Computed values

At the LDA level, Hg4Se3Te [P3m1, trigonal] shows a bulk modulus of 53 GPa. According to PET-MAD-S 1.6 (machine-learned potential), HfTiCu2Ge2 [Cmcm, orthorhombic] has a bulk modulus of 134 GPa. At the PET-MAD-S 1.6 (machine-learned potential) level, Si4GeSn3 [P2] shows a bulk modulus of 62 GPa. According to r²SCAN+rVV10, B2 cesium auride has a bulk modulus of 17 GPa. At the GGA-PBEsol level, C14 Laves phase CaLi2 [P63/mmc, hexagonal] (lattice fixed to that of CaMg2) shows a bulk modulus of 15 GPa. According to GFN1-xTB (tight binding), Mo3ReS8 [P-6m2, hexagonal] (remark: doubtful: it relaxed to a cell whose proportions differ from the given one's by over 8%) has a bulk modulus of 53 GPa. According to RPBE, wurtzite gallium phosphide has a bulk modulus of 71 GPa. Measurements on GaP (F-43m) find a bulk modulus of 88.3 GPa. According to r²SCAN, magnesium gallate [R3m, rhombohedral] has a bulk modulus of 187 GPa. Measurements on MgGa2O4 (spinel, Fd-3m) find a bulk modulus of 192 GPa (derived from measured elastic constants). At the PET-OMAD-S (machine-learned potential) level, Lu3C2I [P-3m1, trigonal] shows a bulk modulus of 86 GPa. According to PBE+D3(BJ), ZrPtS4 [P2/m, monoclinic] has a bulk modulus of 42 GPa. At the GGA-PBEsol level, Cr2Tl [I4/mmm, tetragonal] shows a bulk modulus of 169 GPa. According to SevenNet-l3i5 (machine-learned potential), Pb3STe2 [P-3m1, trigonal] has a bulk modulus of 41 GPa. According to MACE-MPA-0+D3(BJ) (machine-learned potential), AlSi2NbO8 [I-4m2, tetragonal] has a bulk modulus of 243 GPa. At the GFN1-xTB (tight binding) level, tungstenite (tungsten disulfide) [P63/mmc, hexagonal] (remark: doubtful: it relaxed to a cell whose proportions differ from the given one's by over 8%) shows a bulk modulus of 63 GPa. Measurements on it find a bulk modulus of 61 GPa. At the r²SCAN level, cubic perovskite rubidium lead bromide shows a bulk modulus of 22 GPa. At the MACE-MPA-0 (machine-learned potential) level, Zr2TiSe6 [P-3m1, trigonal] shows a bulk modulus of 81 GPa.